Computed values

Formula, System, Functional, Remark, Isotropic hyperfine parameter for ⁶⁹Ga [MHz], ⁶⁹Ga principal hyperfine coupling (smallest in magnitude) [MHz], Intermediate-magnitude ⁶⁹Ga A-tensor principal component [MHz], Principal ⁶⁹Ga hyperfine coupling constant of largest magnitude [MHz]
"gallium zinc oxide (amorphous, 2 Ga per 1 Zn)", "Ga atom (neighbours O at 1.80, 1.80 and 1.92 Å; nearest metal Ga at 2.80 Å; 1.65 Å from the defect) with the most spin in its sphere at an O vacancy with one H 3.6 Å away (charge 0; as H on metal; the missing O was bonded to 2 Ga and 1 Zn; the metals nearest to the vacant site are Ga at 1.6 Å, Ga at 1.8 Å, Zn at 2.1 Å, Ga at 3.2 Å and Ga at 3.3 Å)", r2SCAN meta-GGA, not checked against measurements; a learned potential made the glass; this method's Ga and In couplings were 30 to 70% too small in two measured radicals; the isotropic part lacks core polarization; this form is never the stable one in HSE06, 1029, 964, 966, 1158
"indium gallium oxide (amorphous, 1 In per 5 Ga)", "Ga atom (neighbours O at 1.85, 1.91, 1.92, 1.93 and 2.11 Å; nearest metal Ga at 2.82 Å; 4.23 Å from the defect) at an O vacancy (charge +1; the missing O was bonded to 1 In and 2 Ga; nearest metals In at 2.1 Å, Ga at 2.2 Å, Ga at 2.4 Å, Ga at 2.8 Å and Ga at 2.8 Å)", HSE06 on r2SCAN geometries, not checked against measurements; a learned potential made the glass; this method's Ga and In couplings were 30 to 70% too small in two measured radicals; the isotropic part lacks core polarization; this form is never the stable one in HSE06, 46.6, 44.9, 45.2, 49.7
"In-Ga-Zn oxide (amorphous, 1:3:2 metal atomic ratio)", "Ga atom (neighbours O at 1.80, 1.83 and 1.90 Å; H at 1.67 Å; nearest metal Ga at 3.15 Å; 1.67 Å from the defect) at an O vacancy holding one H (charge 0; as H on metal; the missing O was bonded to 2 Ga and 1 Zn; nearest metals Ga at 2.0 Å, Zn at 2.0 Å, Ga at 2.1 Å, Ga at 3.4 Å and Zn at 3.9 Å)", r2SCAN meta-GGA, not checked against measurements; a learned potential made the glass; this method's Ga and In couplings were 30 to 70% too small in two measured radicals; the isotropic part lacks core polarization; this form is never the stable one in HSE06, 144, 136, 136, 159
"indium gallium oxide (amorphous, 1 In per 2 Ga)", "Ga atom (neighbours O at 1.86, 1.89 and 1.92 Å; nearest metal Ga at 3.03 Å; 1.66 Å from the defect) with the most spin in its sphere at an O vacancy with one H 3.7 Å away (charge 0; as H on metal; the missing O was bonded to 3 Ga; the metals nearest to the vacant site are Ga at 1.7 Å, In at 2.2 Å, In at 2.3 Å, In at 3.0 Å and Ga at 3.4 Å)", HSE06 on r2SCAN geometries, not checked against measurements; a learned potential made the glass; this method's Ga and In couplings were 30 to 70% too small in two measured radicals; the isotropic part lacks core polarization; this form is never the stable one in HSE06, 1982, 1917, 1920, 2111
amorphous Ga-Zn oxide (Ga:Zn = 1:2), "Ga atom (neighbours O at 1.83, 1.86, 2.00 and 2.19 Å; H at 1.67 Å; nearest metal Ga at 2.96 Å; 1.67 Å from the defect) at an O vacancy holding one H (charge 0; as H on metal; the missing O was bonded to 2 Ga and 1 Zn; nearest metals Zn at 1.7 Å, Ga at 2.1 Å, Ga at 2.1 Å, Ga at 3.4 Å and Zn at 3.4 Å)", LAK on r2SCAN geometries, not checked against measurements; a learned potential made the glass; it may ionize in a larger cell; the isotropic part lacks core polarization; this form is never the stable one in HSE06, 366, 346, 347, 404
amorphous Ga-Zn oxide (Ga:Zn = 1:1), "Ga atom (neighbours O at 1.81, 1.86, 1.87 and 1.92 Å; nearest metal Ga at 3.04 Å; 4.73 Å from the defect) at an O vacancy holding one H (charge 0; as H on metal; the missing O was bonded to 1 Ga and 3 Zn; nearest metals Zn at 1.8 Å, Zn at 1.9 Å, Ga at 1.9 Å, Ga at 2.9 Å and Zn at 3.0 Å)", r2SCAN meta-GGA, not checked against measurements; a learned potential made the glass; it may ionize in a larger cell; this method's Ga and In couplings were 30 to 70% too small in two measured radicals; the isotropic part lacks core polarization; this form is never the stable one in HSE06, 141, 139, 140, 145